formula & case & functional & remark & ΔE (separated reactants → product, best site) [eV] \\
\hline
bare bixbyite Y2O3(111) & ligand transfer O* + SF4 → O-SF3* + F*, which hands F to a top Y atom (originally bonded to 5 O), 1.94 nm² cell & RPBE//r2SCAN+rVV10 & not checked against measurements; the ligand ends on another atom & -2.99 \\